| compound | functional | remark | result |
|---|---|---|---|
| gas-phase reaction Sn(OH)3 → Sn(OH)2 + OH | ωB97M-V//PBE0-D3(BJ) | not checked against measurements | bond dissociation energy at 298 K (as an enthalpy) 174.8 kJ mol⁻¹; reaction free energy at 298 K and 1 bar 139 kJ mol⁻¹; reaction free energy at 500 K and 1 bar 113 kJ mol⁻¹; reaction free energy at 700 K and 1 bar 87 kJ mol⁻¹ |
| gas-phase reaction WO(OtBu)4 → WO(OtBu)3 + OtBu | PBE0-D3(BJ) | not checked against measurements | bond dissociation energy at 298 K (as an enthalpy) 337.1 kJ mol⁻¹; entropy of reaction, ΔS_rxn (T = 298 K, P = 1 bar) 232 J/(mol K) |
| gas-phase reaction Pd(EtCp)2 → Pd(EtCp) + EtCp | ωB97M(2)//PBE0-D3(BJ) | not checked against measurements; a ground state's spin is unsure | bond dissociation energy at 298 K (as an enthalpy) 266.1 kJ mol⁻¹ |
| gas-phase reaction SbEt3 → SbEt2 + Et | ωB97M(2)//PBE0-D3(BJ) | - | bond dissociation energy at 298 K (as an enthalpy) 241.8 kJ mol⁻¹ |
| the gas-phase reaction AuMe(PH3) → AuMe + PH3 | ωB97M(2)//PBE0-D3(BJ) | this method missed its lab check | bond dissociation energy at 298 K (as an enthalpy) 149.0 kJ mol⁻¹ |
| the gas-phase reaction WHCl5 → WCl5 + H | CCSD(T)//PBE0-D3(BJ) | not checked against measurements; spin-orbit coupling is treated only roughly | bond dissociation energy at 298 K (as an enthalpy) 140.2 kJ mol⁻¹ |
| gas-phase reaction AsH2(vinyl) → AsH2 + vinyl | r2SCAN-D4//PBE0-D3(BJ) | not checked against measurements | bond dissociation energy at 298 K (as an enthalpy) 276.8 kJ mol⁻¹ |
| the gas-phase reaction ZnH(NEtMe) → Zn(NEtMe) + H | ωB97M-V//PBE0-D3(BJ) | - | bond dissociation energy at 298 K (as an enthalpy) 347.4 kJ mol⁻¹; reaction free energy at 298 K and 1 bar 312 kJ mol⁻¹; reaction free energy at 500 K and 1 bar 287 kJ mol⁻¹; reaction free energy at 700 K and 1 bar 261 kJ mol⁻¹ |